First-principles data

## bcc Ta(110) / bcc W(110) junction, listed from the bottom up, strained by up to 2.1%, close-packed rows parallel
DFT (r2SCAN) results
remark: an idealized interface
Bader charge per area on the lower Ta (positive = electron loss): 3.2 e/nm²
Bader charge transfer per unit area, top W (positive when this W donates electrons): -3.2 e/nm²

## bcc Ta(110) / C11b MoSi2(110) junction, listed from the bottom up, matched at 7:3 surface cells, strained by up to 1.6%, each crystal's close-packed rows turned from the last one's by 6°
DFT (r2SCAN) results
remark: an idealized interface
Bader charge per area on the lower Ta (positive = electron loss): 3.8 e/nm²
net Bader charge per unit area on the top MoSi2: -3.8 e/nm²